{"formula": "bilayer of GaSe-type GaInSe2 (Se-In-Ga-Se from the bottom) on ZrSe2 midway between AbC AccA and AbC BaaB stacking", "case": "sites lettered from the bottom, anions in capitals, strained to a common lattice", "xc": "LDA", "remark": "not checked against measurements", "energy relative to AbC AccA stacking [meV per unit cell]": 25.39, "interlayer spacing between the facing atomic planes [Å]": 3.040, "electrostatic potential step (vacuum above minus below) [mV]": 327.4}